compound & space group & system & functional & remark & result \\
\hline
CsPd2H & Fd-3m & - & DFT (PBEsol) & doubtful & average high-frequency dielectric constant 11.22; n∞ (orientational average) 3.350 \\
Mg2ZnCd3Se2Te4 & C2 & - & DFT (PBEsol) & - & volume 30 A^3/atom \\
Au5InAl4 & P4/mmm & - & r2SCAN meta-GGA & - & density ρ 11.63 g cm⁻³; average nearest-neighbor distance 2.754 Å; unit-cell parameter a 3.100 Å; c-axis lattice parameter 17.94 Å; avg. 1NN shell distance (Au site) 2.900 Å \\
Cu2CaSnSSe3 & Cm & - & DFT (PBEsol) & - & min. optical phonon freq. at Γ (imag. as negative) 36.04 1/cm \\
ZrPdAgSn & F-43m & - & r2SCAN meta-GGA & - & E_form -0.4 eV/atom \\
Ir2CuAl & P4mm & - & DFT (PBEsol) & - & volume 13 A^3/atom \\
BaAu2Te2 & P-3m1 & - & r²SCAN+D4 & doubtful: it includes the strain energy of another functional's geometry & E_form -0.8 eV/atom \\
GaAl2Sb3 & I-4m2 & - & PBEsol+D3 & - & calculated band gap 0.8 eV \\
Ga4AlSb4As & Imm2 & - & r2SCAN meta-GGA & - & density ρ 5.201 g cm⁻³; average nearest-neighbor distance 2.609 Å; unit-cell parameter a 4.284 Å; b-axis lattice constant 4.285 Å; c-axis lattice parameter 30.19 Å; avg. NN distance at the Sb site (4 neighbors) 2.645 Å \\
Sc3Y2Al2N7 & R-3m & - & PET-OMat-S (machine-learned potential) & - & single-crystal elastic constant C44 112.5 GPa; Poisson's ratio (Hill) 0.247; longitudinal sound velocity vl (polycrystalline) 8.430 km/s; transverse acoustic velocity vT in polycrystalline form 4.885 km/s; θD from elastic constants 714.4 K \\
TaW2Mo & Immm & under 4 GPa & PET-OMAD-S (machine-learned potential) & - & volume 16 A^3/atom \\
Zr4PdAg & P4/mmm & - & HSE06 hybrid DFT & - & calculated band gap 0.0 eV \\
MgHfRuPt & F-43m & - & DFT (PBEsol) & - & single-crystal elastic constant C44 93.63 GPa; directionally averaged resistivity–mean free path product 46.11 10⁻¹⁶ Ω m²; Poisson's ratio (Hill) 0.298; longitudinal sound velocity vl (polycrystalline) 4.745 km/s; transverse acoustic velocity vT in polycrystalline form 2.547 km/s; θD from elastic constants 336.4 K \\
SbScF6 & R-3 & - & DFT (PBEsol) & - & compression modulus 8 GPa \\
Mg2PbSnTe4 & P2/m & - & PET-MAD-S 1.6 (machine-learned potential) & - & compression modulus 42 GPa \\
B5Bi2As2Sb & R3m & +1% equibiaxial strain in (0001) & B1WC & - & calculated lowest direct bandgap 1.136 eV \\